Calculated properties

Formula; Space group; Case; Functional; Remark; Result
Ge3C2; Imm2; -; PBEsol; -; calculated bandgap 0.00 eV
hafnium tantalum platinum sulfide (HfTa2Pt2S10); P-1; neutral Hf(i), 30-atom cell, from the pure elements; PET-MAD-S 1.6 (machine-learned potential); doubtful: it includes the strain energy of another functional's geometry; E_form -3.05 eV
magnesium beryllium selenide (MgBeSe2); I-42d; (110)-oriented surface, 10.0 Å film; r2SCAN; -; ionization potential 6.32 eV
Sn5Si2Ge7; R3m; neutral Sn vacancy (site 5 of 5), 42-atom cell; rev-vdW-DF2; doubtful: a label or description may not fit the structure that was computed; density of states within about 0.4 eV of the Fermi energy 0.211 states/eV per atom
Cu2YLaO2Te2; P4mm; neutral V(O), 32-atom cell, from the pure elements; HSE06; doubtful: it includes the strain energy of another functional's geometry; E_form 6.44 eV
rubidium chromium selenide (RbCrSe2); P-3m1; (11-20)-oriented surface, 7.6 Å film; LDA; -; largest single-site spin moment (m_max) 2.889 Bohr magnetons
potassium chromium oxide (KCr3O8); P-1; neutral V(O) (site 1 of 3), 36-atom cell; PBEsol; doubtful: it relaxed to a cell whose proportions differ from the given one's by over 8%; "total spin magnetic moment of the cell 11 Bohr magnetons; largest single-site spin moment (m_max) 2.162 Bohr magnetons"
SrAg3Ga; I4mm; (100) surface, 7.0 Å film; HSE06; doubtful: it includes the strain energy of another functional's geometry; surface energy per unit area 0.73 J m⁻²
intermetallic SrCuIn3 (100) surface; I4mm; 9.0 Å film; r2SCAN; -; "mean nearest-neighbour distance 2.782 angstrom; height difference between the highest and lowest nuclei in the film 7.234 angstrom; min. internuclear distance 2.609 angstrom"
Sc6SbAs3S2; P-1; neutral As(Sc) (next to 3 As and 3 S), 36-atom cell; r2SCAN; -; density of states within about 0.4 eV of the Fermi energy 0.328 states/eV per atom
intermetallic Ag2Zn3Ga2 (100) surface; C2/m; 17.3 Å film; PBEsol; -; density of states within about 0.2 eV of the Fermi energy 0.330 states/eV per atom
intermetallic Au8Ga3Sn2 (100) surface; C2/m; 6.7 Å film; PBEsol; -; surface energy per unit area 0.73 J m⁻²
Nb6SnSe8; P-3; -; PBEsol; -; "unit-cell edge length a 9.911 angstrom; c-axis length 3.447 angstrom"
Li4Rb2Br5Cl; C2; -; MS1; doubtful: it includes the strain energy of another functional's geometry; enthalpy of formation -1.80 eV/atom
manganese copper germanide (Mn3Cu4Ge2); P-62m; (10-10)-oriented surface, 17.9 Å film; r2SCAN; -; WF 4.35 eV
cesium cadmium bismuth bromide (CsCdBiBr6); P312; -; PET-OMAD-S (machine-learned potential); -; K0 12 GPa